GGA-PBEsol gives the band of the bend of GeH bonded to Ge and two Si (the higher in wavenumber of 2 such; one mode per cell) at the reacting site after the step H2O(g) → OH* + H* (at the two atoms of one dimer (bare Ge and bare Ge)) on (001) face of silicon (2×1 structure, rest of the surface covered with H) (simulation cell of 2.4 nm²) (remark: not checked against measurements; the product may have lower forms) an infrared intensity (per cell, field normal to the surface) of 0.0 km/mol. r2SCAN+rVV10 gives the band of the Mo-C stretch of C bonded to Mo and O (mixed with the skeletal bend at C bonded to Mo and O; the higher in wavenumber of 2 such; one mode per cell) at the reacting site after the step Mo(CO)6 → Mo(CO)5* + CO on hydroxylated α-cristobalite SiO2(101) (single silanols, 4.9 OH/nm²) (simulation cell of 1.6 nm²) (remark: not checked against measurements; the product may have lower forms) an infrared intensity (per cell, field normal to the surface) of 0.2 km/mol.